Simulation summary

hybrid DFT (HSE06) run on Mg₂Ge₃O₈ (C2/m), interstitial oxygen (Oᵢ) finished: trap level Et − Ev (2+/0) = 1.15 eV, trap depth Ec − Et (2+/0) = 4.16 eV, acceptor ionization energy (0/-) = 4.20 eV, trap depth Ec − Et (0/-) = 1.11 eV, trap level Et − Ev (-/2-) = 4.63 eV, trap depth Ec − Et (-/2-) = 0.69 eV
r2SCAN with HSE06 band edges run on Ti2Ir2BiAs (Pm), Bi vacancy, site 1a at 0.49 0 0.01, in the growth that favours it most finished: formation energy E_f of the defect with charge +3 for a Fermi level at the top of the valence band = 3.90 eV, formation energy E_f of the defect with charge +2 for a Fermi level at the top of the valence band = 3.97 eV, formation energy E_f of the defect with charge +1 for a Fermi level at the top of the valence band = 3.39 eV, formation energy E_f of the defect with charge 0 for a Fermi level at the top of the valence band = 3.82 eV, formation energy E_f of the defect with charge -1 for a Fermi level at the top of the valence band = 4.43 eV, formation energy E_f of the defect with charge -2 for a Fermi level at the top of the valence band = 5.21 eV
DFT (r2SCAN) run on W₂B (I4/mcm), (001) surface, terminated by 2 W over B and, on the other side, terminated by B over 2 W finished: mean E_surf = 3.22 J/m2, average isotropic surface stress (positive = tensile) = 2.6 N/m
r2SCAN+rVV10 with HSE06 band edges run on BaGa₂As₂ (P2₁/c), arsenic-site oxygen (O(As)), site 4e at 0.29 0.11 0.97, in the growth that favours it most finished: formation energy E_f of the defect with charge +1 for a Fermi level at the top of the valence band = 1.17 eV, formation energy E_f of the defect with charge -1 for a Fermi level at the top of the valence band = 2.80 eV, formation energy E_f of the defect with charge -2 for a Fermi level at the top of the valence band = 4.28 eV, formation energy E_f of the defect with charge -3 for a Fermi level at the top of the valence band = 5.77 eV
hybrid DFT (HSE06) run on SrGeO₃ (P1̄), (011) surface, terminated by Sr (out of SrO₂) over O, 2 O (out of GeO₃), O, SrGe, GeO (out of GeO₃), O, Sr, 2 O (out of SrO₂) and Ge₂O₂, from the bulk band edges finished: E_vac − E_CBM = 0.91 eV
hybrid DFT (HSE06) run on Na2CaZrSi2O7F2 (P21/c), Na vacancy, site 4e at 0.11 0.07 0.12 (remark: further charges may be stable) finished: acceptor ionization energy (0/-) = 1.01 eV, trap depth Ec − Et (0/-) = 5.72 eV
r2SCAN+rVV10 with HSE06 band edges run on orthorhombic Sb₂Se₃, antimony-site zinc (Zn(Sb)), site 4c at 0.03 0.25 0.17, in the growth that favours it most finished: formation energy E_f of the defect with charge +1 for a Fermi level at the top of the valence band = 0.71 eV, formation energy E_f of the defect with charge -1 for a Fermi level at the top of the valence band = 1.34 eV
DFT (r2SCAN) run on B19 TiPt (Pmma), (001) surface, ending in Pt over Ti finished: workfunction = 4.61 eV